Computed values

rutile hafnium dioxide, neutral point defect V_O, 24-atom cell, O-rich by DFT-LDA -> formation energy 7.7 eV
BiSb3SeTe5, neutral point defect V_Te (site 2 of 5) in a sheet, 20-atom cell, from the pure elements by GGA-PBE (remark: doubtful: it includes the strain energy of another functional's geometry) -> formation energy 1.2 eV
InAl3C3 (P-6m2), neutral Al interstitial, 28-atom cell, from the pure elements by MACE-MPA-0 (machine-learned potential) -> formation energy -0.4 eV
SnGe3Si3 (Imm2), neutral Sn vacancy (next to 2 Ge and 2 Si), 28-atom cell, from the pure elements by MACE-MPA-0 (machine-learned potential) -> formation energy 1.9 eV
Mo2SSe3 (No. 156), neutral point defect Se_S, 24-atom cell, from the pure elements by MACE-MPA-0+D3(BJ) (machine-learned potential) -> formation energy 0.4 eV
chalcopyrite beryllium silicon nitride, neutral point defect Be_Si, 32-atom cell, from the pure elements by PBE+D3(BJ) (remark: doubtful: it includes the strain energy of another functional's geometry) -> formation energy 5.0 eV
Sb4SSe2Te3, neutral point defect Te_Se (6-fold site) in a sheet, 20-atom cell, from the pure elements by GGA-PBEsol -> formation energy 0.3 eV
TiTaNbC3 (No. 107), neutral point defect Ti_Nb, 30-atom cell, from the pure elements by PET-OMat-S (machine-learned potential) -> formation energy -0.9 eV
Si5C4Ge (No. 8), neutral point defect V_Si (next to 2 C), 30-atom cell, from the pure elements by GGA-PBEsol (remark: doubtful: it includes the strain energy of another functional's geometry) -> formation energy 1.1 eV
In6GaAs7 (P1), neutral Ga interstitial, 28-atom cell, from the pure elements by GGA-PBEsol -> formation energy 1.8 eV
WMoS2Se2 (No. 156), neutral point defect V_Mo (next to 3 S and 3 Se), 36-atom cell, from the pure elements by PET-OMat-S (machine-learned potential) (remark: doubtful: it includes the strain energy of another functional's geometry) -> formation energy 5.1 eV
Sn4S5Se3 (No. 160), neutral point defect V_Se, 24-atom cell, from the pure elements by PET-OMAD-S (machine-learned potential) -> formation energy 1.4 eV
NaSr2LaTi4O12 (No. 111), neutral point defect V_Ti, 40-atom cell, from the pure elements by SevenNet-l3i5 (machine-learned potential) -> formation energy 14.2 eV
SnSiO4 (No. 65), neutral point defect Si_Sn, 24-atom cell, from the pure elements by r2SCAN meta-GGA (remark: doubtful) -> formation energy -2.6 eV
Ga3AsSb2 (P3m1), neutral As vacancy, 24-atom cell, from the pure elements by PET-OMAD-S (machine-learned potential) -> formation energy 2.5 eV
TaNb3O8 (No. 65), neutral point defect V_Nb (site 1 of 2), 24-atom cell, from the pure elements by SevenNet-l3i5 (machine-learned potential) -> formation energy 1.4 eV
Mo4S3Se4Te (No. 6), neutral point defect V_Mo (next to 3 S, 1 Se and 2 Te), 24-atom cell, from the pure elements by PET-OMat-S+D3(BJ) (machine-learned potential) -> formation energy 4.4 eV
NbW2S6, neutral point defect S_W (site 1 of 2) in a sheet, 27-atom cell, from the pure elements by GGA-PBEsol -> formation energy 4.8 eV
LaScNb2O8 (No. 82), neutral point defect O_i, 24-atom cell, from the pure elements by GGA-PBE -> formation energy 2.7 eV
Mg2Zn3S4Se (No. 8), neutral point defect V_Mg (next to 4 S), 30-atom cell, from the pure elements by GGA-PBEsol -> formation energy 5.7 eV
4H-SiC (P63mc), neutral C-on-Si antisite (site 2 of 2), under -0.75% of biaxial strain in the (0001) plane, 32-atom cell, C-rich by DFT-LDA (remark: doubtful: it includes the strain energy of another functional's geometry) -> formation energy 3.7 eV
NiAs-type PtSn (No. 194), neutral point defect V_Sn, 32-atom cell, Sn-rich by TPSS (remark: doubtful: it includes the strain energy of another functional's geometry) -> formation energy 2.7 eV
Li2PdIn (No. 216), neutral point defect In_Li (next to 4 In and 4 Li), 32-atom cell, from the pure elements by PET-MAD-S 1.6 (machine-learned potential) -> formation energy 0.5 eV
rock-salt LiCl (Fm-3m), neutral Li vacancy, 32-atom cell, Li-rich by MACE-MPA-0+D3(BJ) (machine-learned potential) -> formation energy 4.4 eV
Nb3CN2 (No. 38), neutral point defect V_C, 30-atom cell, from the pure elements by GGA-PBE -> formation energy 1.6 eV
tetragonal rutile tin(IV) oxide, neutral point defect V_O, 24-atom cell, Sn-rich by GGA-PBE (remark: doubtful: it includes the strain energy of another functional's geometry) -> formation energy 1.5 eV
sodium bisulfide (NaHS) (No. 11), neutral point defect V_Na, 36-atom cell, from the pure elements by r2SCAN meta-GGA -> formation energy 3.7 eV
MgZn3O4 (Amm2), neutral O vacancy (next to 2 Mg and 2 Zn), 32-atom cell, from the pure elements by DFT-LDA (remark: doubtful: it includes the strain energy of another functional's geometry) -> formation energy 5.5 eV
Ga2Al4PAs5 (P3m1), neutral As-on-Ga antisite (site 1 of 2), 36-atom cell, from the pure elements by GGA-PBE (remark: doubtful: it includes the strain energy of another functional's geometry) -> formation energy 2.1 eV
InGaAlSb3 (P3m1), neutral Sb vacancy (next to 3 Al and 1 Ga), 24-atom cell, from the pure elements by DFT-LDA (remark: doubtful: it includes the strain energy of another functional's geometry) -> formation energy 3.4 eV
WVS4 (P-6m2), neutral W vacancy, 24-atom cell, from the pure elements by r2SCAN meta-GGA (remark: doubtful: it includes the strain energy of another functional's geometry) -> formation energy 6.5 eV
LaB12Pb (P4/mmm), neutral B vacancy (site 2 of 3), 28-atom cell, from the pure elements by GGA-PBE (remark: doubtful: it includes the strain energy of another functional's geometry) -> formation energy 3.3 eV